{"formula": "phosphosilicate glass (PSG) with P:Si = 1:8 (Si32P4O74 model)", "case": "one NO molecule, at the bottleneck of one simulation cell, within a ring of 7 Si, 2 P and 9 O, centered 1.5 Å from the nearest atom of the unperturbed glass, shortest contact N···O 2.16 Å", "xc": "r2SCAN+rVV10", "remark": "the glass is a bond-switching model; the search can miss sites where the gas takes an electron or reacts", "length of the hop over the barrier [Å]": 1.6, "largest net move of an atom of the glass in the hop over the barrier [Å]": 1.1, "barrier of that single hop from its shallower side (at coarser settings) [eV]": 0.08, "barrier of that single hop from its deeper side (at coarser settings) [eV]": 0.16}
{"formula": "amorphous SiO2 with 4.1 OH/nm²", "case": "inhibitor layer of acetic acid (bound by AcOH + OH* → C2H3O2* + H2O), supercell area of 1.45 nm²", "xc": "r2SCAN+rVV10", "remark": "this method missed its lab check on layers' densities and losses; one patch of a glass that a learned potential made; the slab has a lower form", "saturation coverage (until sites run out or further molecules gain over 0.5 eV less than the first) [molecules per nm²]": 3.4}
{"formula": "ordered Hf0.5Zr0.5O2", "sg": "Pc", "case": "(V_O–V_O) defect complex, polar orthorhombic phase, Hf and Zr in alternate (001) planes, charge +1, spin 1/2, on the O site with 1 Hf and 2 Zr at a mean 2.11 Å and the O site with 2 Hf and 2 Zr at a mean 2.19 Å, about C1 symmetry, nucleus: Hf with 6 O at 2.03 to 2.24 Å, 3.91 Å from the atom with the most spin", "xc": "hybrid DFT (HSE06)", "remark": "the isotropic part lacks core polarization", "isotropic ¹⁷⁷Hf hyperfine coupling a [MHz]": 86.9, "axial ¹⁷⁷Hf hyperfine coupling b (A∥ = a + 2b) [MHz]": 7.47}
{"formula": "gas-phase electron-impact dissociative ionization ReO2Cl2 + e⁻ → Cl⁺ + ReO2Cl + 2e⁻", "xc": "ωB97M-V//ωB97X-D3(BJ)", "remark": "not checked against measurements", "thermochemical threshold energy at 0 K [eV]": 16.13}